second transition state in the aqueous cleavage of the Si-Si bond of SiH2(OH)-Si(OH)3 (a cluster model of silicon) by HF, 3 further explicit waters, etchant at 1 mol/L, associative path; at this point: Si-Si breaks
functional: B3LYP-D4/C-PCM
internuclear distance of the scissile Si–Si bond to the leaving group: 3.433 Å
magnitude of the imaginary frequency ν‡: 66 cm-1

second transition state in the aqueous cleavage of the Si-Si bond of Si(SiH3)F2-SiH3 (a cluster model of silicon) by HO2⁻ (keeping its O-O bond), 3 further explicit waters, etchant at 1 mol/L, associative path; at this point: Si-O forms, Si-Si breaks and H transfer
functional: B3LYP-D4/C-PCM
internuclear distance of the scissile Si–Si bond to the leaving group: 3.433 Å
magnitude of the imaginary frequency ν‡: 631 cm-1
forming Si–O bond distance: 2.668 Å
angle of the bond being formed to the leaving-group bond: 59 degrees

second transition state in the aqueous oxidation of the Si-Si bond of SiH2(OH)-Si(SiH3)3 (a cluster model of silicon) by HO2⁻, 3 further explicit waters, etchant at 1 mol/L, multistep oxidation; at this point: Si-O forms, Si-Si breaks and O-O breaks
functional: B3LYP-D4/C-PCM
internuclear distance of the scissile Si–Si bond to the leaving group: 2.573 Å
magnitude of the imaginary frequency ν‡: 239 cm-1

second transition state in the aqueous cleavage of the Si-Si bond of Si(OH)F2-SiH3 (a cluster model of silicon) by HF, 3 further explicit waters, etchant at 1 mol/L, associative path; at this point: Si-Si breaks
functional: B3LYP-D4/C-PCM
internuclear distance of the scissile Si–Si bond to the leaving group: 3.187 Å
magnitude of the imaginary frequency ν‡: 176 cm-1

first transition state in the aqueous cleavage of the Si-Si bond of Si(OH)2-Si on an edge of a ten-atom cage cut from silicon and capped with H, as on a (100) face (a cluster model of silicon) by F⁻, 3 further explicit waters, etchant at 1 mol/L, associative path; at this point: Si-F forms
functional: B3LYP-D4/C-PCM
internuclear distance of the scissile Si–Si bond to the leaving group: 2.397 Å
magnitude of the imaginary frequency ν‡: 142 cm-1
forming Si–F bond distance: 2.169 Å
angle of the bond being formed to the leaving-group bond: 173 degrees

third intermediate in the aqueous cleavage of the Si-Si bond of Si(OH)F2-SiH3 (a cluster model of silicon) by HF2⁻, 3 further explicit waters, etchant at 1 mol/L, associative path; at this point: with the bond broken and a new group on the center
functional: B3LYP-D4/C-PCM
internuclear distance of the scissile Si–Si bond to the leaving group: 6.308 Å

second intermediate in the aqueous cleavage of the Si-Si bond of SiH2(OH)-Si(GeH3)3 (a cluster model of SiGe) by F⁻, 3 further explicit waters, etchant at 1 mol/L, associative path; at this point: with the bond broken and a new group on the center
functional: B3LYP-D4/C-PCM
internuclear distance of the scissile Si–Si bond to the leaving group: 3.832 Å
new Si–F bond length: 1.633 Å
angle between the newly formed bond and the leaving-group bond: 163 degrees

the second intermediate in the aqueous cleavage of the Si-Si bond of Si(OH)F-Si on an edge of a ten-atom cage cut from silicon and capped with H, as on a (100) face (a cluster model of silicon) by F⁻, 3 further explicit waters, etchant at 1 mol/L, associative path; at this point: with the bond broken and a new group on the center
functional: B3LYP-D4/C-PCM
internuclear distance of the scissile Si–Si bond to the leaving group: 4.004 Å

the first transition state in the aqueous oxidation of the Si-Si bond of SiF2-Si on an edge of a ten-atom cage cut from silicon and capped with H, as on a (100) face (a cluster model of silicon) by H2O2, 3 further explicit waters, etchant at 1 mol/L, multistep oxidation; at this point: Si-O forms and H transfer
functional: B3LYP-D4/C-PCM
internuclear distance of the scissile Si–Si bond to the leaving group: 2.362 Å
magnitude of the imaginary frequency ν‡: 347 cm-1
forming Si–O bond distance: 2.006 Å
angle of the bond being formed to the leaving-group bond: 85 degrees

third transition state in the aqueous cleavage of the Si-Si bond of SiF2-Si on an edge of a ten-atom cage cut from silicon and capped with H, as on a (100) face (a cluster model of silicon) by HF2⁻, 3 further explicit waters, etchant at 1 mol/L, associative path; at this point: H transfer
functional: B3LYP-D4/C-PCM
internuclear distance of the scissile Si–Si bond to the leaving group: 3.880 Å
magnitude of the imaginary frequency ν‡: 956 cm-1

the intermediate in the aqueous cleavage of the Si-Si bond of SiH(OH)2-SiH3 (a cluster model of silicon) by HF, 3 further explicit waters, etchant at 1 mol/L, associative path; at this point: adduct
functional: B3LYP-D4/C-PCM
internuclear distance of the scissile Si–Si bond to the leaving group: 2.357 Å
new Si–F bond length: 1.787 Å
angle between the newly formed bond and the leaving-group bond: 86 degrees

the first intermediate in the aqueous cleavage of the Si-Si bond of SiH2(OH)-SiF3 (a cluster model of silicon) by HF2⁻, 3 further explicit waters, etchant at 1 mol/L, associative path; at this point: adduct
functional: B3LYP-D4/C-PCM
internuclear distance of the scissile Si–Si bond to the leaving group: 2.480 Å
new Si–F bond length: 1.765 Å
angle between the newly formed bond and the leaving-group bond: 178 degrees